PET-MAD-S 1.6 (machine-learned potential) predicts that Hf2Ge3SiN8 [Pm] has a shear modulus (Hill average) of 30.74 GPa, a Young's modulus (Hill average) of 86.28 GPa, a highest zone-centre vibration of the computed cell of 943.4 cm⁻¹, a Poisson's ratio (Hill average) of 0.403, a longitudinal speed of sound in a polycrystal of 5.476 km/s and a transverse speed of sound in a polycrystal of 2.204 km/s.